HgCd2F6 (space group #12) / DFT (LDA) / largest normal-mode wavenumber at the simulation cell's Brillouin-zone center 400.6 cm⁻¹ / ΔE relative to the Immm configuration -0.130 meV per atom
titanium dioxide (TiO2) (space group #227) / DFT-PBEsol / largest normal-mode wavenumber at the simulation cell's Brillouin-zone center 997.3 cm⁻¹
cadmium oxide (CdO), two-dimensional crystal / DFT (LDA) / largest normal-mode wavenumber at the simulation cell's Brillouin-zone center 460.4 cm⁻¹
Fe3Cr (space group #12) / MACE-MPA-0 (machine-learned potential) / largest normal-mode wavenumber at the simulation cell's Brillouin-zone center 172.7 cm⁻¹
LaGa3 (space group Pm-3m) / DFT-r2SCAN / largest normal-mode wavenumber at the simulation cell's Brillouin-zone center 176.6 cm⁻¹ / ν (Hill average) 0.271 / polycrystalline longitudinal sound velocity 4.090 km s⁻¹ / polycrystalline shear wave velocity 2.294 km s⁻¹ / Debye characteristic temperature from elastic data 271.2 K
zinc oxide (ZnO) (space group #166), on the lattice of NiO / PBE+U / largest normal-mode wavenumber at the simulation cell's Brillouin-zone center 532.5 cm⁻¹
In4PAs2Sb (space group #39) / GFN1-xTB (tight binding) / largest normal-mode wavenumber at the simulation cell's Brillouin-zone center 321.4 cm⁻¹ / ΔE relative to the Pmm2 configuration -3.159 meV per atom
manganese telluride (MnTe) (space group #166) / BLYP / largest normal-mode wavenumber at the simulation cell's Brillouin-zone center 147.7 cm⁻¹ / maximum local spin moment 4.251 Bohr magnetons; vs measured: MnTe (NiAs type, P63/mmc): ordered moment 5 μB (for Mn)